DFT results

cubic MnCo (space group No. 221); r2SCAN+DMFT at 600 K with a fixed double counting; paramagnet's power factor at 600 K by DMFT: 3.6 μW/(cm K²); paramagnet's electronic thermal conductivity at 600 K by DMFT: 13.7 W/(m K)
tetragonal FeRu₈ (space group No. 139); r2SCAN+DMFT at 600 K with a fixed double counting (remark: with mostly assumed scattering); paramagnet's power factor at 600 K by DMFT: 0.1 μW/(cm K²); paramagnet's electronic thermal conductivity at 600 K by DMFT: 106.2 W/(m K)
cubic MnPt₇ (space group No. 225), u: 2.0, j: 0.5, double counting: fixed, bands: r2scan, kelvin: 600; r2SCAN+DMFT at 600 K with U = 2 eV, J = 0.5 eV and a fixed double counting (remark: with mostly assumed scattering); paramagnet's power factor at 600 K by DMFT: 5.8 μW/(cm K²); paramagnet's electronic thermal conductivity at 600 K by DMFT: 67.9 W/(m K)
MnCo5Ga4 (space group R-3m), double counting: fixed, bands: r2scan, kelvin: 600; r2SCAN+DMFT at 600 K with a fixed double counting (remark: sensitive to the assumed scattering); paramagnet's power factor at 600 K by DMFT: 1.2 μW/(cm K²)
cubic MnPt₆Cu (space group No. 225); r2SCAN+DMFT at 600 K with a fixed double counting (remark: with mostly assumed scattering); paramagnet's power factor at 600 K by DMFT: 6.2 μW/(cm K²); paramagnet's electronic thermal conductivity at 600 K by DMFT: 54.0 W/(m K)
tetragonal MnPd₄ (space group No. 87), double counting: fixed, bands: pbesol, kelvin: 600; PBEsol+DMFT at 600 K with a fixed double counting (remark: with mostly assumed scattering); paramagnet's power factor at 600 K by DMFT: 66.5 μW/(cm K²); paramagnet's electronic thermal conductivity at 600 K by DMFT: 32.3 W/(m K)
orthorhombic ScCoSn (space group No. 62); r2SCAN+DMFT at 600 K with a fixed double counting (remark: with mostly assumed scattering); paramagnet's power factor at 600 K by DMFT: 0.1 μW/(cm K²); paramagnet's electronic thermal conductivity at 600 K by DMFT: 9.2 W/(m K)